formula, symmetry, case, method, strain energy [meV per atom], average of the two in-plane principal stresses (tension taken as positive) [GPa]
InGa2AlSb4, No. 111, +2% biaxial strain in the (001) plane, SevenNet-l3i5 (machine-learned potential), 3.725, 0.944